{"compound": "Tl2O", "space_group": "P-3m1, #164", "method": "DD-r2SCANH with spin-orbit coupling", "DD-r²SCANH direct–fundamental gap difference Eg,dir − Eg [eV]": 0.31}
{"compound": "PbCsBr3", "space_group": "P63/mmc, #194", "method": "r2SCAN+rVV10", "calculated band gap [eV]": 2.7}